DFT results

- wurtzite aluminium nitride [P63mc], N-site Ge, spin state with total moment 0 μB for defect charge +5 and 1 μB for defect charge +4: HISS (remark: one charge is never the lowest (negative U); an unsure charge correction; one vibration describes it poorly; such values missed their lab check) Huang–Rhys factor in charge state +5, starting from the geometry of charge state +4 59, effective phonon energy ħΩ in charge state +5, along the +5/+4 configuration coordinate 31 meV, Huang–Rhys factor in charge state +4, starting from the geometry of charge state +5 76, effective phonon energy ħΩ in charge state +4, along the +5/+4 configuration coordinate 20 meV
- free-standing HfO2 slab (parent phase: polar orthorhombic Pca21, orientation: (001), cation layers: 6), polar axis along c, under +3% biaxial strain, 1 OH⁻ adsorbed on the positive surface and 1 H⁺ on the negative surface per 28 Å² cell: HSE06 on r2SCAN+rVV10 geometries (remark: not checked against measurements; rough, as the bare film leaves this phase) reaction energy relative to the bare film per pair of charges added to the surfaces, with uptake of H2O (negative if favorable) -0.229 eV
- γ-indium(II) selenide, interstitial O atom, under the most favourable growth conditions for the dopant, Δμ_O = -2.8 eV relative to the elemental phase: r2SCAN+rVV10 with HSE06 band edges (remark: a lower state may be missing; the defect may not keep this charge in a larger cell; not checked against measurements) defect formation energy of the -1 charge state for EF at the valence band edge 3.06 eV
- clean Au(111) single-crystal surface, ordered monolayer of the thiol C2H6S (R-SH → RS* + ½ H2, R = ethyl), 4.58 × 10¹⁴ molecules/cm², 1 per cell: optB88-vdW on rev-vdW-DF2 geometries (remark: this kind of calculation missed its lab check; without the metal adatoms that real thiolates bind; such changes were mostly too negative; noisy by about 0.05 eV; without the herringbone reconstruction) Φ_coated − Φ_uncoated -1.44 eV